DFT results

Task: estimate the AM05 result for Hf$_{2}$Ti$_{2}$CN$_{3}$ (#47).
Answer: theoretical VBM–CBM gap 0.00 eV